Relaxed structures from a DFT study of the aqueous cleavage of the Si-O bond of Si(OSiH3)(OH)2-OSiH3 (a cluster model of SiO2) by F⁻; 2 further explicit waters

They can include metastable forms and fragments. Learned potentials proposed many of the starting structures.

The reactants' complex (1 F, 12 H, 6 O and 3 Si atoms, charge -1, singlet), relaxed in B3LYP-D4 in a continuum of water:
22
pbc="F F F"
O -1.071 -0.06 -1.414
Si -0.035 -0.492 -0.244
O -0.782 -0.843 1.161
O 1.058 0.716 -0.001
Si 2.698 0.902 0.119
O 0.81 -1.79 -0.726
Si 1.047 -3.417 -0.754
F -2.671 1.774 -0.734
O -0.569 3.233 -0.028
O -2.974 0.651 1.571
H -1.737 0.674 -1.202
H -1.596 -0.313 1.395
H 3.342 0.606 -1.183
H 2.951 2.31 0.498
H 3.242 -0.008 1.155
H 0.206 -4.027 -1.811
H 2.477 -3.666 -1.049
H 0.695 -4.005 0.56
H 0.089 2.517 0.021
H -1.397 2.763 -0.3
H -2.849 1.32 2.261
H -2.934 1.153 0.705

The products' complex (1 F, 12 H, 6 O and 3 Si atoms, charge -1, singlet), relaxed in B3LYP-D4 in a continuum of water:
22
pbc="F F F"
O 1.337 -1.504 1.499
Si 1.773 -0.327 0.449
O 1.165 -0.422 -1.005
O 1.513 1.122 1.173
Si 1.244 2.729 0.972
O -0.703 1.257 -1.531
Si -2.084 0.986 -0.681
F 3.398 -0.457 0.426
O -1.07 -2.648 0.999
O -0.478 -2.38 -1.642
H 0.441 -1.914 1.375
H 0.063 0.603 -1.364
H 1.694 3.181 -0.367
H -0.199 3.025 1.135
H 2.005 3.459 2.014
H -2.948 -0.034 -1.335
H -2.838 2.261 -0.611
H -1.785 0.513 0.697
H -0.968 -2.614 0.012
H -1.791 -2.033 1.199
H 0.203 -1.667 -1.441
H 0.029 -3.136 -1.973

An intermediate (1 F, 12 H, 6 O and 3 Si atoms, charge -1, singlet), relaxed in B3LYP-D4 in a continuum of water:
22
pbc="F F F"
O -0.252 2.04 0.587
Si -0.49 0.665 -0.344
O 0.554 0.276 -1.613
O -1.812 -0.331 -0.082
Si -3.307 -0.458 -0.747
O 0.487 -0.257 0.772
Si 0.295 -1.799 1.283
F -1.453 1.622 -1.476
O 2.792 0.968 1.557
O 3.303 0.394 -1.185
H -0.67 2.824 0.205
H 0.296 0.687 -2.451
H -3.96 -1.633 -0.116
H -3.244 -0.688 -2.213
H -4.14 0.74 -0.479
H -0.812 -1.945 2.264
H 1.557 -2.193 1.964
H 0.06 -2.747 0.163
H 3.22 0.362 2.181
H 1.925 0.539 1.342
H 2.342 0.324 -1.384
H 3.311 0.61 -0.229
